## clean (1̄11)-oriented monoclinic HfO₂ surface, N atom (bonded to N and C, and to Hf of the surface) of intact adsorbed benzotriazole, coverage = 0.76/nm2
r2SCAN ΔSCF on r2SCAN+rVV10 geometries results
remark: its lab check passed, but had no case like this; at best metastable, as a reacted form is lower; less sure, as electrons probably drifted into a level that the hole pulls down
N 1s BE (vs. E_vac of the adsorbate-free surface, one-point calibration to experiment): 406.09 eV

## bare cubic TaN(100), distorted, surface N atom (bonded to 4 Ta, and to Sn of the adsorbate; 0.3 Å above the adsorbate-free surface's top heavy atom) beside intact adsorbed Sn(NMe2)4, coverage 0.65 per nm²
PBEsol ΔSCF on r2SCAN+rVV10 geometries results
remark: its lab check passed, but had no case like this; the thin slab distorts; the surface is metastable, as it has a lower form; the slab is probably too thin, so it may be 0.4 eV off; at best metastable, as a reacted form is lower
N 1s BE (vs. EF, one-point calibration to experiment): 398.12 eV
N 1s binding energy shift relative to the substrate peak: -0.52 eV

## surface-hydroxylated anatase TiO₂(001) (4.7 OH_t/nm²), N atom (in C7H20NSi, which has no bond to the surface; bonded to H, 2 C and Si; donating an H bond to O) of reacted SiMe3(NEt2) (turned into C7H20NSi (with H from the slab, with no bond to the surface)), coverage = 0.78/nm2
PBEsol ΔSCF on r2SCAN+rVV10 geometries results
remark: its lab check passed, but had no case like this; the real surface's full reconstruction is left out; other products may be lower
N 1s BE (vs. E_vac of the adsorbate-free surface, one-point calibration to experiment): 406.42 eV

## clean β-Si₃N₄(0001) surface, surface N atom (bonded to H and 2 Si; 0.3 Å below the adsorbate-free surface's top heavy atom) beside reacted dicobalt hexacarbonyl tert-butylacetylene (split into C12H9Co2O6 (on N and Si) and H (on N)), coverage = 0.67/nm2
r2SCAN ΔSCF on r2SCAN+rVV10 geometries results
remark: its lab check passed, but had no case like this; the surface is metastable, as it has a lower form; other products may be lower
N 1s BE (vs. E_vac of the adsorbate-free surface, one-point calibration to experiment): 404.24 eV
N 1s binding energy shift relative to the substrate peak: 1.60 eV
ΔBE_initial(N 1s) vs. substrate peak: 1.47 eV
final-state relaxation term in BE(N 1s) − BE(substrate N 1s): 0.13 eV

## pristine copper (111) substrate, N atom (bonded to 2 C and Si, and to Cu of the surface) of intact adsorbed SiH2(NMe2)2, coverage = 1.14/nm2
r2SCAN ΔSCF on r2SCAN+rVV10 geometries results
remark: its lab check passed, but had no case like this
N 1s BE (vs. EF, one-point calibration to experiment): 398.90 eV

## α-cristobalite SiO₂ (101) with silanol number αOH = 4.9 nm⁻² (single silanols), N atom (in C5H12CuNO; bonded to 3 C and Cu) of the adsorbed product of the step O-H* + Cu(dmap)2 → O-Cu(dmap)* + Hdmap (dmap = 1-dimethylamino-2-propoxo), coverage = 0.61/nm2
HSE06 ΔSCF on r2SCAN+rVV10 geometries results
remark: its lab check passed, but had no case like this; the product may have lower forms
N 1s BE (vs. E_vac of the adsorbate-free surface, one-point calibration to experiment): 406.39 eV

## O-terminated TiN(111) (1 ML of O on the sites of the next N layer, with H on one third of the O atoms), N atom (in C8H27HfN4; bonded to 2 C and Hf) of reacted Hf(NMe2)4 (turned into C8H27HfN4 (with H3 from the slab, on O)), coverage = 0.62/nm2
r2SCAN ΔSCF on r2SCAN+rVV10 geometries results
remark: its lab check passed, but had no case like this; an idealized termination; other products may be lower; the hole is probably overscreened in this small cell; a charge-transfer final state, so the main line may lie higher
N 1s BE (vs. EF, one-point calibration to experiment): 399.67 eV
N 1s binding energy shift relative to the substrate peak: 2.45 eV
final-state relaxation term in BE(N 1s) − BE(substrate N 1s): 1.76 eV

## Ir(111)-(2×2) with 0.25 ML of O in fcc sites, N atom (bonded to 2 C and Si, and to Ir of the surface) of intact adsorbed SiH3(NMe2), coverage = 0.98/nm2
PBEsol ΔSCF on r2SCAN+rVV10 geometries results
remark: its lab check passed, but had no case like this; at best metastable, as a reacted form is lower
N 1s BE (vs. EF, one-point calibration to experiment): 399.26 eV

## pristine molybdenum (110) substrate, N atom (bonded to 2 C and W) of intact adsorbed W(NtBu)2(NMe2)2, coverage = 0.65/nm2
RPBE ΔSCF on r2SCAN+rVV10 geometries results
remark: its lab check passed, but had no case like this; partly dissociated, with a bond stretched by over 18%; at best metastable, as a reacted form is lower
N 1s BE (vs. EF, one-point calibration to experiment): 398.12 eV

## amorphous Ta₂O₅ with 4.7 OH groups/nm², N atom (in C8H26HfN4; bonded to H, 2 C and Hf; donating an H bond to O; one of 2 alike) of reacted Hf(NMe2)4 (turned into C8H26HfN4 (with H2 from the slab, on O)), coverage = 0.79/nm2
r2SCAN ΔSCF on r2SCAN+rVV10 geometries results
remark: its lab check passed, but had no case like this; one small patch, and a learned potential made the glass; the surface is metastable, as it has a lower form; other products may be lower
N 1s BE (vs. E_vac of the adsorbate-free surface, one-point calibration to experiment): 404.84 eV

## hydroxylated α-Al2O3(0001), with 5.1 terminal OH and 5.1 bridging OH per nm², N atom (in C9H17N2Zr; bonded to 2 C and Zr; one of 2 alike) of the adsorbed product of the step O-H* + ZrCp(NMe2)3 → O-Zr(C5H5)(NMe2)2* + HNMe2, coverage 0.73 per nm²
HSE06 ΔSCF on r2SCAN+rVV10 geometries results
remark: its lab check passed, but had no case like this; the product may have lower forms
N 1s BE (vs. E_vac of the adsorbate-free surface, one-point calibration to experiment): 403.93 eV

## pristine AlN(101̄0), N atom (in H7NSi3; bonded to 3 Si) of reacted trisilylamine (split into H7NSi3 (on N) and 2 × H (on Al)), coverage = 1.08/nm2
HSE06 ΔSCF on r2SCAN+rVV10 geometries results
remark: its lab check passed, but had no case like this; other products may be lower
N 1s BE (vs. E_vac of the adsorbate-free surface, one-point calibration to experiment): 403.03 eV
N 1s binding energy shift relative to the substrate peak: 1.90 eV